DFT results

| Formula | Symmetry | System | Method | In p-projected share of the lowest unoccupied states of the isolated monolayer [%] | Sb s-orbital character of the CBM in the freestanding monolayer [%] | Sb p-projected share of the lowest unoccupied states of the isolated monolayer [%] | Se s-orbital character of the CBM in the freestanding monolayer [%] | Se p-projected share of the lowest unoccupied states of the isolated monolayer [%] |
|---|---|---|---|---|---|---|---|---|
| InGaSbSe | No. 164 | orbitals: Ga In Sb Se | r²SCAN+rVV10 | 16 | 2 | 2 | 13 | 19 |